[HSE06 on r²SCAN+rVV10 geometries] isolated slab with 5 metal-atom layers built from bulk ferroelectric Pca21 HfO2 in the (100) orientation, polar axis [001], no adsorbates (remark: not checked against measurements; the k-mesh can miss a band edge): ionisation potential averaged over the two faces = 8.39 eV, mean electron affinity of the two faces = 2.96 eV, calculated bandgap (counting any surface states) = 5.43 eV
[one-shot HSE06 on r²SCAN+rVV10 orbitals and geometries] isolated slab with 4 metal-atom layers built from bulk ferroelectric Pca21 Hf0.5Zr0.5O2 in the (001) orientation, polarization axis c, Hf/Zr/Hf/Zr plane sequence, bare slab, positive and negative faces refer to the as-cut polarization (remark: not checked against measurements; the film left that phase as it relaxed, and what it became depends on the search; the k-mesh can miss a band edge): IP of the P+ surface = 8.11 eV, E_vac − E_VBM at the negative polar surface = 8.11 eV, χ (P⁺ surface) = 2.77 eV, P− surface electron affinity = 2.77 eV, calculated bandgap (counting any surface states) = 5.34 eV
[r²SCAN+rVV10] isolated slab with 2 metal-atom layers built from bulk ferroelectric Pca21 ZrO2 in the (111) orientation, polar axis [001], no adsorbates (remark: not checked against measurements; the k-mesh can miss a band edge): IP of the P+ surface = 6.92 eV, E_vac − E_VBM at the negative polar surface = 7.27 eV, χ (P⁺ surface) = 2.76 eV, P− surface electron affinity = 3.11 eV, calculated bandgap (counting any surface states) = 4.16 eV